DFT results

Compound, System, Theory, Remark, Change in work function on coating [eV]
clean Au(111), "ordered monolayer of the thiol C6H5F9S (R-SH → RS* + ½ H2, R = 1H,1H,2H,2H-perfluorohexyl), areal density 2.29 nm⁻², 1-molecule supercell", rev-vdW-DF2, this kind of calculation missed its lab check; without the metal adatoms that real thiolates bind; such changes were mostly too negative; without the herringbone reconstruction, -0.25